At the r2SCAN+U level, the (01-12) surface of SrNi4O8 (R-3m) shows a surface energy γ of 0.84 J m-2. At the r2SCAN level, LaHfPd6 (Fm-3m) shows a bulk modulus B_0 of 155 GPa. According to r2SCAN, a (010)-oriented TiTa4B6 surface (Cmmm) has a work function of 4.84 eV. According to r2SCAN, Ta3Al2C (P4132) has an average volume per atom of 14.7 Å^3/atom. At the r2SCAN's bands fitted to HSE06's (with spin-orbit coupling) level, BaBi2O4 (C2/m) shows an E_g of the adopted band structure in HSE06 with spin-orbit interaction of 3.78 eV. At the r2SCANh, of the electrons alone, at long wavelengths level, Bi6MoO12 (P21) shows a refractive index (RI) of 2.198 and a birefringence of 0.076. According to r2SCAN, a (112)-oriented orthorhombic LuGaO3 surface has a surface energy γ of 1.49 J m-2. According to r2SCAN, Fe2CoB2 (P4/mbm) has a spectral width of the hyperbolic region of 0.00 eV, a metric chroma (C*) of 0.0, a lightness index L* of 77, an a* of 0.00, a b* component in CIE L*a*b* color space of 0.0 and an ω_p,mid/ω_p,max (principal values) of 0.76. At the BSE on r2SCAN level, GaTeCl (Pnnm) shows a linear dichroism in Cl K-edge XAS of 0.20 Mb and a redshift of the first chlorine K-edge peak from the conduction band onset by the Bethe-Salpeter equation of 0.9 eV. According to AMSET without the carriers' screening of phonons (r2SCAN's bands fitted to HSE06's, with spin-orbit coupling), Ca2P2Se6 (P21/c) has a polar optical phonon (POP) fraction of intrinsic hole scattering at 900 K of 96 %, an AMSET p-type PF_best/PF_worst at 900 K and the optimal doping for the best axis of 3.0, a doping-optimised p-type AMSET power factor along the most favourable axis at 900 K of 4.2 μW/(cm K²), a σ (p = 10¹⁹ cm⁻³, 900 K, AMSET) of 1 S/cm and a μ_h (p = 10¹⁹ cm⁻³, 900 K, AMSET) of 1 cm2/V·s. According to r2SCAN, MnRhAl2 (P4/mmm) has a calculated bandgap of 0.00 eV. At the r2SCAN level, Mn3FeCo4 (P4/mmm) shows a heat of formation of -0.16 eV per atom. According to r2SCAN, a (21-31)-oriented Nb13Pd3 surface (R-3m) has a surface energy γ of 2.47 J m-2. At the an optimally tuned hybrid (PBE-based, with a spin-orbit correction) level, Zn3Mo2O9 (P21/m) shows a calculated E_g,dir − E_g,fund (OT hybrid functional) of 0.08 eV. According to HSE06, Ba4ZrTi3O12 (I4mm) has a calculated bandgap of 3.54 eV. According to r2SCAN, V6Cr5Al (Immm) has a rigidity modulus of 59 GPa and a Young modulus of 154 GPa. According to r2SCAN, the (31-3) surface of YAl3N4 (Cm) has a surface energy γ of 1.32 J m-2. According to r2SCAN+rVV10, NiVTe2 (Pmna) has a spectral width of the hyperbolic region of 0.00 eV, a metric chroma (C*) of 3, a lightness index L* of 72, an a* of -3, a b* component in CIE L*a*b* color space of 2 and an integrated solar absorptance A_sol of an optically flat surface of 55 %. At the r2SCAN level, La2CuGa (Pmmn) shows a heat of formation of -0.40 eV per atom. At the phonons at Γ and the response to a field (r2SCAN+rVV10) level, Ag2SiS3 (P21/c) shows an ε_s (AMSET input) of 10.3 and an effective polar optical phonon energy of 15 meV. At the r2SCAN+rVV10 level, In2SbSe (P4/mmm) shows a heat of formation of -0.36 eV per atom. At the r2SCAN level, MgRu2P (Cmcm) shows a fraction of the positive contribution to thermal expansion canceled by modes with negative Grüneisen parameters at 300 K (r2SCAN) of 0.00 %, a mean linear thermal expansion coefficient at 300 K within the full quasi-harmonic approximation (r2SCAN) of 9.0 ppm/K and an adiabatic compression heating coefficient at 300 K calculated with the r²SCAN functional of 2.99 K/GPa. According to HSE06, chalcopyrite BeSnP2 has a calculated lowest direct bandgap of 1.77 eV. At the Boltzmann equation in r2SCAN level, Y3InN2 (P63/mmc) (remark: without scattering by electrons; metallic, and in good metals electrons carry most of the heat; the lattice part leaves out scattering by electrons, so may be too high) shows an electronic thermal conductivity at 300 K from the Wiedemann–Franz law (PBEsol) of 27.00 W m-1 K-1, a maximum-to-minimum directional phonon thermal conductivity ratio at 300 K from the r²SCAN functional of 1.81, a lowest directional κ_L at 300 K (r2SCAN) of 3.40 W m-1 K-1 and an isotropic average of the lattice thermal conductivity tensor at 300 K (Boltzmann transport, r2SCAN meta-GGA) of 5.23 W m-1 K-1.